Q: What does r²SCAN give for NbZrC2 (I4_1/amd, No. 141)?
A: The mass per unit volume is 7.15 g/cm3, the formation energy with respect to competing phases is 19 meV per atom, the E_coh is 7.66 eV/atom and the density of states at the Fermi level is 0.28 per eV per atom.

Task: estimate the r2SCAN+U result for VTl2O3 (P2_1/m, No. 11).
Answer: mass per unit volume 7.82 g/cm3 and formation energy with respect to competing phases 80 meV per atom

Task: estimate the vdW-DF-cx result for TlSbP2Se6 (R3).
Answer: mass per unit volume 5.28 g/cm3 and formation energy with respect to competing phases 37 meV per atom

Task: estimate the r2SCAN+rVV10 result for Ca2SeI2 (R-3m, No. 166).
Answer: mass per unit volume 4.06 g/cm3, formation energy with respect to competing phases 14 meV per atom and E_coh 4.04 eV/atom

Q: What does r²SCAN give for LiCuMnSe2 (P21/m)?
A: The mass per unit volume is 4.94 g/cm3, the formation energy with respect to competing phases is 22 meV per atom and the E_coh is 3.58 eV/atom.

Q: What does r²SCAN give for Hf2LaCsS6 (P-31m, No. 162)?
A: The mass per unit volume is 4.12 g/cm3, the formation energy with respect to competing phases is 29 meV per atom and the E_coh is 5.46 eV/atom.

In the lab, FeI2 (P-3m1) shows a density of 5.32 g/cm³ and a cohesive energy of 2.47 eV per atom (heats of formation).
Task: estimate the GGA-PBE result for CdI2-type ferrous iodide.
Answer: mass per unit volume 4.85 g/cm3, formation energy with respect to competing phases 58 meV per atom, E_coh 2.61 eV/atom and density of states at the Fermi level 0.98 per eV per atom

Q: What does r²SCAN give for Ce2SbO2 (I4/mmm, No. 139)?
A: The mass per unit volume is 7.00 g/cm3, the formation energy with respect to competing phases is 7 meV per atom, the E_coh is 6.15 eV/atom and the density of states at the Fermi level is 1.56 per eV per atom.

Q: What does r²SCAN give for W3Zn2K2O12 (R3, No. 146)?
A: The mass per unit volume is 5.20 g/cm3 and the E_coh is 5.47 eV/atom.

Task: estimate the r2SCAN+U result for Mn2F3 (P-3m1, No. 164).
Answer: mass per unit volume 4.13 g/cm3 and formation energy with respect to competing phases 158 meV per atom

Task: estimate the r2SCAN+U result for RuFeSr3O7 (I4mm, No. 107).
Answer: mass per unit volume 5.59 g/cm3, formation energy with respect to competing phases 36 meV per atom and density of states at the Fermi level 0.08 per eV per atom

Task: estimate the r²SCAN result for Ac3BiO6 (P3m1).
Answer: mass per unit volume 9.28 g/cm3, formation energy with respect to competing phases 40 meV per atom and E_coh 5.97 eV/atom

Task: estimate the r²SCAN result for potassium hexafluororuthenate(V) (KRuF6) (R-3m, No. 166).
Answer: mass per unit volume 3.54 g/cm3 and formation energy with respect to competing phases -162 meV per atom

Task: estimate the r2SCAN+U result for nickel metaborate (NiB2O4) (C2/c, No. 15).
Answer: mass per unit volume 4.46 g/cm3 and formation energy with respect to competing phases -3 meV per atom

Task: estimate the r²SCAN result for BiSbAs2 (R3m, No. 160).
Answer: mass per unit volume 7.20 g/cm3, E_coh 2.65 eV/atom and density of states at the Fermi level 0.073 per eV per atom

Q: What does r²SCAN give for Mn4V3Sb (Im-3m, No. 229)?
A: The mass per unit volume is 6.84 g/cm3, the formation energy with respect to competing phases is 70 meV per atom, the E_coh is 3.84 eV/atom and the density of states at the Fermi level is 0.31 per eV per atom.